Simulation summary

Co(SO4)2 [P1] | hybrid DFT (HSE06) | calculated bandgap 1.4 eV
orthorhombic Hf2ZrSnN [Cmcm, no. 63] | DFT (r2SCAN) | mean atomic volume 18 Å^3/atom
triclinic Cr(PO4)(OH) [P-1, no. 2] | hybrid DFT (HSE06) | calculated direct band gap 1.71 eV
orthorhombic W2NiIr [Pmm2, no. 25] | DFT (r2SCAN) | mean interband ε″ (800–2500 nm) 45